DFT results

r2SCAN+rVV10 run on bare Mo(110) surface, reaction Mo(NtBu)2(NMe2)2 → Mo(NtBu)2(NMe2)* + NMe2* (Mo(NtBu)2(NMe2)2 = bis(tert-butylimido)bis(dimethylamido)molybdenum) at a full inhibitor layer of ethanol (bound by EtOH → C2H5O* + ½ H2; 5.9 per nm²), 1.54 nm² cell (remark: an unconfirmed saddle; its electronic state is in doubt; the inhibitors move aside, over an unknown barrier) finished: Bader partial charge on the reacting N atom in the transition-state structure = -1.16 e
harmonic transition-state theory on r2SCAN+rVV10//rev-vdW-DF2 run on reaction Me-amd* → CH3NC(CH3)NCH2* + H* on Ir(111), Me-amd: N,N'-dimethylacetamidinate (remark: the same calculation in rev-vdW-DF2 missed its lab check on barriers) finished: log10 of the forward rate constant in s⁻¹ at 200 °C = 7.5, log10 of the forward rate constant in s⁻¹ at 300 °C = 8.5, log10 of the forward rate constant in s⁻¹ at 400 °C = 9.2, lg(k_rev/s⁻¹) at 300 °C, site-normalised, unit coverages = 3.7
harmonic transition-state theory on RPBE//rev-vdW-DF2 run on reaction Ru(cyclo[C(CHCH3)CHCHCHCH])* → Ru* + cyclo[C(CHCH3)CHCHCHCH]* on Al-terminated RuAl(100) precovered with 7.4 Al per nm², 1.07 nm² cell (remark: an adsorbed state may be short-lived; a lower path, on which other bonds change too, may exist; only an estimate, as no saddle converged) finished: lg(k_rev/s⁻¹) at 300 °C, site-normalised, unit coverages = 7.7
scalar-relativistic ωB97M-V run on isolated system of one neutral iron atom and one neutral cesium atom, lowest electronic state found, relative to the separate atoms (remark: not checked against measurements) finished: interaction potential at an internuclear distance of 0.7 Å = 671.3 eV, interaction potential at an internuclear distance of 0.8 Å = 413.9 eV, interaction potential at an internuclear distance of 0.9 Å = 254.8 eV, interaction potential at an internuclear distance of 1 Å = 157.4 eV, interaction potential at an internuclear distance of 1.1 Å = 100.0 eV, interaction potential at an internuclear distance of 1.2 Å = 65.62 eV